DFT results

compound & space group & case & functional & remark & result \\
\hline
4H-SiC & - & Ti–vacancy defect pair (Ti$_{Si}$–V$_{Si}$) & HSE & Ti_Si–v_Si(-1) can rearrange into a lower defect; Ti_Si–v_Si can rearrange into a lower defect; v_Si can rearrange into a lower defect & E$_{bind}$ (isolated defects minus complex) for Ti$_{Si}$[0] + V$_{Si}$[-1] → (Ti$_{Si}$-V$_{Si}$)[-1] 0.19 eV \\
wurtzite AlN & P63mc & Ga on Al's site next to Zn on Al's site & HSE & - & E$_{bind}$ (isolated defects minus complex) for Fermi energy at the valence band edge 0.02 eV; E$_{bind}$ (isolated defects minus complex) for Fermi energy at mid-gap -0.02 eV; E$_{bind}$ (isolated defects minus complex) for Fermi energy at the conduction band edge -0.02 eV; E$_{bind}$ (isolated defects minus complex) for neutral pair from neutral constituents 0.00 eV \\
sinoite (Si$_{2}$N$_{2}$O) & - & O–vacancy defect pair (O$_{N}$–V$_{Si}$) & HSE & O_N–v_Si can rearrange into a lower defect; v_Si(-3) may not be converged; v_Si can rearrange into a lower defect & E$_{bind}$ (isolated defects minus complex) for O$_{N}$[+1] + V$_{Si}$[-3] → (O$_{N}$-V$_{Si}$)[-2] 4.40 eV \\
m-HfO$_{2}$ & - & H–N defect pair (H$_{i}$–N$_{i}$) & HSE & H_i–N_i(-2) can rearrange into a lower defect; the host may rearrange around H_i–N_i(-2); H_i–N_i can rearrange into a lower defect; N_i(-3) can rearrange into a lower defect; the host may rearrange around N_i(-3); N_i can rearrange into a lower defect & E$_{bind}$ (isolated defects minus complex) for H$_{i}$[+1] + N$_{i}$[-3] → (H$_{i}$-N$_{i}$)[-2] 1.88 eV \\
hafnon (HfSiO$_{4}$) & - & Si–Si defect pair (Si$_{Hf}$–Si$_{Hf}$) & HSE & - & E$_{bind}$ (isolated defects minus complex) for Si$_{Hf}$[+1] + Si$_{Hf}$[+1] → (Si$_{Hf}$-Si$_{Hf}$)[+2] 1.64 eV; E$_{bind}$ (isolated defects minus complex) for Si$_{Hf}$[0] + Si$_{Hf}$[+1] → (Si$_{Hf}$-Si$_{Hf}$)[+1] 1.39 eV; E$_{bind}$ (isolated defects minus complex) for Si$_{Hf}$[0] + Si$_{Hf}$[0] → (Si$_{Hf}$-Si$_{Hf}$)[0] 0.98 eV; E$_{bind}$ (isolated defects minus complex) for Si$_{Hf}$[-1] + Si$_{Hf}$[-1] → (Si$_{Hf}$-Si$_{Hf}$)[-2] 3.29 eV \\
theta-Al2O3 & C2/m & N on O's site next to a vacancy of Al & PBE0 & N_O–v_Al(-3) may not be converged; N_O–v_Al can rearrange into a lower defect; v_Al(-3) may not be converged & E$_{bind}$ (isolated defects minus complex) for N$_{O}$[0] + V$_{Al}$[-3] → (N$_{O}$-V$_{Al}$)[-3] -0.03 eV \\
wurtzite ZnO & P63mc & Mg on Zn's site next to a vacancy of O & PBE0 & - & E$_{bind}$ (isolated defects minus complex) for Mg$_{Zn}$[0] + V$_{O}$[+2] → (Mg$_{Zn}$-V$_{O}$)[+2] -0.20 eV; E$_{bind}$ (isolated defects minus complex) for Mg$_{Zn}$[0] + V$_{O}$[0] → (Mg$_{Zn}$-V$_{O}$)[0] -0.45 eV \\
rutile TiO2 & P42/mnm & vacancy of Ti next to interstitial H & HSE & sensitive to the host's soft mode & E$_{bind}$ (isolated defects minus complex) for V$_{Ti}$[-4] + H$_{i}$[+1] → (V$_{Ti}$-H$_{i}$)[-3] 0.59 eV \\
β-Ga2O3 & C2/m & Ti on Ga's site next to Zr on Ga's site & HSE & - & E$_{bind}$ (isolated defects minus complex) for Ti$_{Ga}$[+1] + Zr$_{Ga}$[+1] → (Ti$_{Ga}$-Zr$_{Ga}$)[+2] -0.29 eV; E$_{bind}$ (isolated defects minus complex) for Ti$_{Ga}$[0] + Zr$_{Ga}$[+1] → (Ti$_{Ga}$-Zr$_{Ga}$)[+1] 0.09 eV \\
A-type La$_{2}$O$_{3}$ & - & F–vacancy defect pair (F$_{O}$–V$_{La}$) & PBE0 & the host may rearrange around F_O–v_La(+1); F_O–v_La can rearrange into a lower defect; the host may rearrange around v_La(0) & E$_{bind}$ (isolated defects minus complex) for F$_{O}$[+1] + V$_{La}$[0] → (F$_{O}$-V$_{La}$)[+1] 0.32 eV \\
alpha-quartz SiO$_{2}$ & - & F–F defect pair (F$_{i}$–F$_{i}$) & HSE & the host may rearrange around F_i–F_i(0); F_i can rearrange into a lower defect & E$_{bind}$ (isolated defects minus complex) for neutral pair from neutral constituents 2.23 eV \\
zinc-blende SiGe & F-43m, #216 & B–vacancy defect pair (B$_{Si}$–V$_{Si}$), an ordered alloy & HSE & B_Si–v_Si(-3) can rearrange into a lower defect; B_Si–v_Si can rearrange into a lower defect; B_Si(-1) can rearrange into a lower defect & E$_{bind}$ (isolated defects minus complex) for Fermi energy at the conduction band edge -0.46 eV \\
CdTe & - & Ag–P defect pair (Ag$_{Cd}$–P$_{Te}$) & HSE & the host may rearrange around P_Te(+1) & E$_{bind}$ (isolated defects minus complex) for Fermi energy at the valence band edge 0.80 eV \\
ZrHfO$_{4}$ & Pc, #7 & W–Y defect pair (W$_{Hf}$–Y$_{Zr}$), an ordered alloy & r²SCAN & some electrons of W_Hf–Y_Zr(-5) may be the host's own; some electrons of W_Hf(-4) may be the host's own & E$_{bind}$ (isolated defects minus complex) for W$_{Hf}$[-4] + Y$_{Zr}$[-1] → (W$_{Hf}$-Y$_{Zr}$)[-5] -0.35 eV \\
baddeleyite (ZrO$_{2}$) & - & Ga–vacancy defect pair (Ga$_{Zr}$–V$_{O}$) & PBE0 & - & E$_{bind}$ (isolated defects minus complex) for Ga$_{Zr}$[0] + V$_{O}$[+2] → (Ga$_{Zr}$-V$_{O}$)[+2] 0.89 eV; E$_{bind}$ (isolated defects minus complex) for Ga$_{Zr}$[-1] + V$_{O}$[+2] → (Ga$_{Zr}$-V$_{O}$)[+1] 1.21 eV; E$_{bind}$ (isolated defects minus complex) for Ga$_{Zr}$[-1] + V$_{O}$[0] → (Ga$_{Zr}$-V$_{O}$)[-1] 1.42 eV; E$_{bind}$ (isolated defects minus complex) for Ga$_{Zr}$[-1] + V$_{O}$[-1] → (Ga$_{Zr}$-V$_{O}$)[-2] 1.34 eV \\
Ge & - & Bi–H defect pair (Bi$_{Ge}$–H$_{i}$) & HSE & - & E$_{bind}$ (isolated defects minus complex) for Bi$_{Ge}$[+1] + H$_{i}$[-1] → (Bi$_{Ge}$-H$_{i}$)[0] 1.10 eV \\
GaN & - & Ca–Ge defect pair (Ca$_{Ga}$–Ge$_{Ga}$) & HSE & - & E$_{bind}$ (isolated defects minus complex) for Fermi energy at the valence band edge 0.20 eV; E$_{bind}$ (isolated defects minus complex) for Fermi energy at mid-gap 0.55 eV; E$_{bind}$ (isolated defects minus complex) for Fermi energy at the conduction band edge 0.55 eV; E$_{bind}$ (isolated defects minus complex) for neutral pair from neutral constituents 3.26 eV \\
InP & - & O–Sn defect pair (O$_{P}$–Sn$_{In}$) & HSE & - & E$_{bind}$ (isolated defects minus complex) for O$_{P}$[+1] + Sn$_{In}$[+1] → (O$_{P}$-Sn$_{In}$)[+2] -0.45 eV; E$_{bind}$ (isolated defects minus complex) for O$_{P}$[0] + Sn$_{In}$[+1] + e⁻ → (O$_{P}$-Sn$_{In}$)[0] 1.05 eV \\
rutile GeO$_{2}$ & - & N–Si defect pair (N$_{O}$–Si$_{Ge}$) & r²SCAN & - & E$_{bind}$ (isolated defects minus complex) for N$_{O}$[0] + Si$_{Ge}$[0] → (N$_{O}$-Si$_{Ge}$)[0] 0.06 eV; E$_{bind}$ (isolated defects minus complex) for N$_{O}$[-1] + Si$_{Ge}$[0] → (N$_{O}$-Si$_{Ge}$)[-1] -0.13 eV \\
tungstenite (WS$_{2}$) & P6$_{3}$/mmc, #194 & Ta–vacancy defect pair (Ta$_{W}$–V$_{S}$) & r²SCAN & - & E$_{bind}$ (isolated defects minus complex) for Ta$_{W}$[-1] + V$_{S}$[0] → (Ta$_{W}$-V$_{S}$)[-1] 0.05 eV \\
ZnGaInO$_{4}$ & P2/m, #10 & Sn–vacancy defect pair (Sn$_{In}$–V$_{Zn}$), an ordered alloy & HSE & Sn_In–v_Zn can rearrange into a lower defect & E$_{bind}$ (isolated defects minus complex) for Sn$_{In}$[+1] + V$_{Zn}$[-2] → (Sn$_{In}$-V$_{Zn}$)[-1] 0.71 eV \\
ZrSiO4 & I41/amd & Al on Si's site next to Y on Zr's site & HSE & the host may rearrange around Al_Si–Y_Zr(+1) & E$_{bind}$ (isolated defects minus complex) for Fermi energy at the valence band edge 0.11 eV \\
2H-MoS$_{2}$ & P6$_{3}$/mmc, #194 & Cl–O defect pair (Cl$_{S}$–O$_{S}$) & r²SCAN & - & E$_{bind}$ (isolated defects minus complex) for Cl$_{S}$[+1] + O$_{S}$[0] → (Cl$_{S}$-O$_{S}$)[+1] 0.10 eV; E$_{bind}$ (isolated defects minus complex) for Cl$_{S}$[0] + O$_{S}$[0] → (Cl$_{S}$-O$_{S}$)[0] 0.16 eV \\
rhombohedral AlLaO$_{3}$ & - & Ca–vacancy defect pair (Ca$_{La}$–V$_{Al}$) & HSE & - & E$_{bind}$ (isolated defects minus complex) for Ca$_{La}$[-1] + V$_{Al}$[-3] → (Ca$_{La}$-V$_{Al}$)[-4] -0.43 eV \\